First-principles data

At the LDA level, a neutral Si vacancy (site 4 of 4) in Co3NiSi8 (C2/m) (36-atom cell, from the pure elements) (remark: doubtful: it includes the strain energy of another functional's geometry) shows a defect formation enthalpy ΔH_f of 2.40 eV.